Calculated properties

| crystal | space group | case | theory | result |
|---|---|---|---|---|
| orthorhombic CuGeO3 | - | +4.5% shear strain between [001] and [100] | HSE06+D3(BJ) | net spin moment 0.20 μB per atom |
| Cu1 Hf1 Li1 S4 Zn1 | P222, no. 16 | +2% uniaxial strain along [010] | TPSS | orientationally averaged effective hole mass (harmonic average) 1.406 m0 |